Calculated properties

r2SCAN with hybrid band edges, after melting in r2SCAN predicts that the gallium arsenide/Al$_{2}$Si$_{2}$O$_{7}$ interface (remark: this method failed its lab check) has a conduction band step from the semiconductor to the insulator of 3.251 eV and a valence band step from the insulator to the semiconductor of 4.072 eV. r2SCAN+rVV10 predicts that the SrPd$_{2}$(110) [Fd$\bar{3}$m]/gallium nitride (110) [F$\bar{4}$3m] interface (remark: this method failed a lab check: work of separation) has a work of separation (WoS) of 2.09 J m⁻². r2SCAN predicts that the scandium dodecaboride–diamond(110) interface has an interface energy E$_{int}$ of 3.73 J m⁻². r2SCAN+rVV10 with HSE06 band edges gives tellurium dioxide (101) (paratellurite type) covered by gold(111) a Schottky barrier to the conduction band of 1.82 eV. r2SCAN+rVV10 gives carbon(111) (diamond structure) covered by strontium(111) an equilibrium interfacial distance d$_{0}$ of 2.22 Å. r2SCAN+rVV10 with HSE06 band edges predicts that an aluminum phosphide (110) [F$\bar{4}$3m]/Ca$_{3}$SiO(100) [Pnma] junction has a valence band step from the substrate to the film of -1.79 eV and a conduction band step from the substrate to the film of -0.08 eV. r2SCAN predicts that Ti2In5 on ZnO(000-1) has an interface energy E$_{int}$ of -0.96 J m⁻². HSE06 + SOC predicts that the indium arsenide/InP$_{0.75}$Sb$_{0.25}$ heterojunction (substrate: Al$_{0.5}$Ga$_{0.5}$Sb(001)) has a conduction band step from the first layer to the second layer of 0.393 eV, a valence band step from the second layer to the first layer of -0.037 eV, a calculated E$_{g}$(first layer) of 0.221 eV and a calculated E$_{g}$(second layer) of 0.577 eV. r2SCAN with hybrid band edges predicts that the 4H-SiC/Ta$_{0.7}$Al$_{0.3}$O$_{2.2}$ interface (remark: a learned potential made the glass; this method failed a lab check: barrier for electrons) has a conduction band step from the semiconductor to the insulator of 0.314 eV. r2SCAN+rVV10 predicts that the Ru$_{2}$Si(010) [Pnma]/gadolinium aluminate (001) [Pnma] interface has a closest atomic contact across the interface of 1.78 Å and an interface dipole potential of 1.05 eV. r2SCAN+rVV10 with HSE06 band edges predicts that a silicon disulfide (100) [Ibam]/BaMg$_{2}$Bi$_{2}$(0001) [P$\bar{3}$m1] junction has a valence band step from the substrate to the film of -3.67 eV and a conduction band step from the substrate to the film of -0.37 eV. HSE06 gives substitutional O on the N site at the Al$_{0.25}$Ga$_{0.75}$N/GaN(0001) interface (2.85×10¹⁴/cm²) an energy difference ΔE (N site in the bulk-like region of GaN minus main interfacial site) of -0.02 eV, an energy on the N site in the fourth atomic layer of GaN relative to the main interface site of 0.00 eV, a dopant energy on the N lattice site in the second GaN atomic layer from the interface, relative to the primary interface site of 0.01 eV and an energy difference ΔE (N site in the bulk-like region of Al$_{0.25}$Ga$_{0.75}$N minus main interfacial site) of -0.01 eV.